GGA-PBEsol gives Sc<sub>4</sub>Ga<sub>3</sub>AlN<sub>8</sub> (P3m1, no. 156) a crystallographic density D<sub>x</sub> of 4.333 g/cm³, an average nearest-neighbor distance of 1.989 Å, a cell parameter a of 3.317 Å, a unit-cell edge length c of 21.23 Å and a Sc-site bond length averaged over the 4 nearest neighbours of 2.056 Å.

GGA-PBEsol gives Nb2O5 (Pmmn) a crystallographic density D<sub>x</sub> of 4.547 g/cm³, an average nearest-neighbor distance of 1.862 Å, a cell parameter a of 3.817 Å, a unit-cell edge length b of 12.90 Å, a unit-cell edge length c of 3.944 Å and a closest interatomic contact involving niobium of 1.791 Å. As measured, Nb2O5 (phase not stated) has a density of 4.47 g/cm³.

GGA-PBE predicts that LiNiO<sub>6</sub>Br (P312, no. 149) has a crystallographic density D<sub>x</sub> of 4.152 g/cm³, an average nearest-neighbor distance of 1.874 Å, a cell parameter a of 4.829 Å and a unit-cell edge length c of 4.783 Å.

GGA-PBEsol predicts that NbWV<sub>2</sub>S<sub>8</sub> (Imm2, no. 44) has a crystallographic density D<sub>x</sub> of 4.896 g/cm³, an average nearest-neighbor distance of 2.304 Å, a cell parameter a of 8.148 Å, a unit-cell edge length b of 8.157 Å, a unit-cell edge length c of 6.482 Å and a S-site bond length averaged over the 3 nearest neighbours of 2.360 Å.